2H-MoS₂, T/K = 300 by r²SCAN+rVV10 -> median speed (heat carriers along the worst direction) 1.7 km/s, median lifetime (heat carriers along the worst direction) 110 ps
CsCr(CO₃)₂ in R3̄, T/K = 300 by r²SCAN+U -> lattice thermal conductivity within one 100 nm grain (a) 3.5 W/(m K), lattice thermal conductivity within one 100 nm grain (b) 3.5 W/(m K), lattice thermal conductivity within one 100 nm grain (c) 1.0 W/(m K)
Ca₂PtRhO₆ (calcium platinum rhodium oxide) in C2/m by DFT (r2SCAN) -> rms displacement along one axis at 0 K (Ca) 0.046 Å, rms displacement along one axis at 0 K (Pt) 0.024 Å, rms displacement along one axis at 0 K (Rh) 0.029 Å, rms displacement along one axis at 0 K (O) 0.052 Å
ordered LiTa₀.₅Nb₀.₅O₂ in P6̄m2, T/K = 300 by DFT (r2SCAN) -> frequency below which heat is carried in 100 nm grains (50%) 180 cm-1, frequency below which heat is carried in 100 nm grains (90%) 299 cm-1
LiSCN in Pnma by r²SCAN+rVV10 -> rms displacement along one axis at 0 K (Li) 0.102 Å, rms displacement along one axis at 0 K (C) 0.066 Å, rms displacement along one axis at 0 K (N) 0.076 Å, rms displacement along one axis at 0 K (S) 0.062 Å
Rb₂CrO₄ (rubidium chromium oxide) in Pnma, n-type carriers by r²SCAN + spin-orbit coupling (remark: The electrons are so heavy that they may hop rather than move in bands, which the calculation assumes) -> highest power factor over relaxation time (300 K) 6.8 ×10¹⁰ W/(m K² s), highest power factor over relaxation time (600 K) 6.1 ×10¹⁰ W/(m K² s), highest power factor over relaxation time (900 K) 5.0 ×10¹⁰ W/(m K² s)
Cu₂CdGeSe₂S₂ in Fmm2 by DFT (r2SCAN) -> static dielectric constant 12.4
α-ThC₂ by DFT (r2SCAN) -> states at Fermi level with spin-orbit coupling 0.33 per eV per atom
MgWO₄ (magnesium tungsten oxide) in Pbcn, T/K = 600 by DFT (r2SCAN) -> lattice thermal conductivity (a) 3.0 W/(m K), lattice thermal conductivity (b) 2.9 W/(m K), lattice thermal conductivity (c) 3.0 W/(m K)
MgSnAsP in I212121, holes by HSE06 + spin-orbit coupling -> highest power factor over relaxation time (with a coefficient of at least 100 microvolt per K, 300 K) 9.2 ×10¹⁰ W/(m K² s)
ZnSnP₁₄ (zinc tin phosphide) in Pnma by hybrid DFT (HSE06) -> undoped conductivity over relaxation time (a, 900 K) 4.8e-05 ×10¹⁸ per Ω m s, undoped conductivity over relaxation time (b, 900 K) 0.00024 ×10¹⁸ per Ω m s, undoped conductivity over relaxation time (c, 900 K) 9.1e-05 ×10¹⁸ per Ω m s
rosiaite-type PbSb₂O₆, valence-band holes by HSE06 + spin-orbit coupling -> highest power factor over relaxation time (300 K) 6.9 ×10¹⁰ W/(m K² s), highest power factor over relaxation time (600 K) 24 ×10¹⁰ W/(m K² s), highest power factor over relaxation time (900 K) 47 ×10¹⁰ W/(m K² s)